Simulation summary

crystal  symmetry  system  theory  remark  result  expt.
PbSiC₂  No. 156  (101̄0) in-plane biaxial strain of -1.5%  PBE  -  lattice parameter c 5.624 angstrom; mass per unit volume 7.679 g/cm^3; average nearest-neighbor distance 1.970 angstrom; shortest center-to-vertex distance in the Pb coordination polyhedron 2.180 angstrom; maximum first-shell bond length around lead 2.291 angstrom; strain perpendicular to the (101̄0) plane 0.706 %  -
gamma-CuTi  No. 129  [100] axis strained uniaxially by -0.8%  PBE  -  lattice parameter c 5.943 angstrom; mass per unit volume 6.402 g/cm^3; average nearest-neighbor distance 2.606 angstrom; shortest center-to-vertex distance in the Ti coordination polyhedron 2.644 angstrom; maximum first-shell bond length around titanium 3.170 angstrom; ⟨ε⊥⟩ 0.294 %  unstrained CuTi (B11, P4/nmm): a = 3.12, c = 5.92 Å; unstrained CuTi (amorphous): density 6.25 g/cm³
NiCoSi₄  No. 123  [100] axis strained uniaxially by -1.5%  PBE  -  lattice parameter c 5.421 angstrom; mass per unit volume 4.925 g/cm^3; average nearest-neighbor distance 2.316 angstrom; shortest center-to-vertex distance in the Si coordination polyhedron 2.308 angstrom; maximum first-shell bond length around silicon 2.780 angstrom; ⟨ε⊥⟩ 0.479 %  -
BiYO2Te  I4mm  +2.4% uniaxial strain along [100]  PBE+D3(BJ)  -  lattice parameter c 12.38 angstrom; mass per unit volume 7.766 g/cm^3; average nearest-neighbor distance 2.497 angstrom; shortest center-to-vertex distance in the Te coordination polyhedron 3.392 angstrom; maximum first-shell bond length around tellurium 4.293 angstrom; ⟨ε⊥⟩ -0.648 %  -
HfTiCN  No. 160  [112̄0] axis strained uniaxially by -1%  PBE  -  lattice parameter c 15.43 angstrom; mass per unit volume 9.533 g/cm^3; average nearest-neighbor distance 2.198 angstrom; shortest center-to-vertex distance in the Hf coordination polyhedron 2.249 angstrom; maximum first-shell bond length around hafnium 2.262 angstrom; ⟨ε⊥⟩ 0.214 %  -
VTaLiNaO₆  No. 146  (112̄0) in-plane biaxial strain of -2.4%  LDA  -  lattice parameter c 13.04 angstrom; mass per unit volume 5.963 g/cm^3; average nearest-neighbor distance 1.864 angstrom; shortest center-to-vertex distance in the V coordination polyhedron 1.717 angstrom; maximum first-shell bond length around vanadium 1.775 angstrom; strain perpendicular to the (112̄0) plane 2.162 %  -
ordered Si₀.₅Ge₀.₅  No. 166  [112̄0] axis strained uniaxially by +2%  PBE  -  lattice parameter c 19.36 angstrom; mass per unit volume 3.738 g/cm^3; average nearest-neighbor distance 2.398 angstrom; shortest center-to-vertex distance in the Ge coordination polyhedron 2.432 angstrom; maximum first-shell bond length around germanium 2.497 angstrom; ⟨ε⊥⟩ -0.386 %  -
Au₂LiSb₂  No. 139  pressure: 1.5 GPa  PBE  doubtful  lattice parameter c 12.24 angstrom  -
ordered Ta₀.₅Nb₀.₅Co₃  No. 123  [100] axis strained uniaxially by -2%  PBEsol  -  lattice parameter c 7.218 angstrom; mass per unit volume 11.38 g/cm^3; average nearest-neighbor distance 2.517 angstrom; shortest center-to-vertex distance in the Ta coordination polyhedron 2.519 angstrom; maximum first-shell bond length around tantalum 2.553 angstrom; ⟨ε⊥⟩ 0.677 %  -
TiZrN2  P-6m2  +3% biaxial strain in the (10-10) plane  LDA  -  lattice parameter c 5.383 angstrom; mass per unit volume 6.410 g/cm^3; average nearest-neighbor distance 2.153 angstrom; shortest center-to-vertex distance in the Ti coordination polyhedron 2.127 angstrom; maximum first-shell bond length around titanium 2.196 angstrom; strain perpendicular to the (101̄0) plane -1.632 %  -
CuBr-IV  -  -  PBE+D3(BJ)  doubtful  lattice parameter c 5.741 angstrom  -
Ga₂NP  No. 187  -  rVV10  doubtful  lattice parameter c 6.462 angstrom  -